Calculated properties

At the the study of a defect (r²SCAN, along one configuration coordinate) level, Cu replacing Ag in Ag2 Cd1 S4 Si1 (I-42m) shows a FWHM of the defect emission band at room temperature of 0.25 eV and a Huang-Rhys factor of the defect of 4.9.
According to r²SCAN+rVV10, In1 Sb1 Se1 (C2/m) has a ρ_calc of 5.54 g/cm3, an E_hull (compound itself excluded from the hull) of 225 meV/atom and a cohesive energy per atom of 2.93 eV/atom.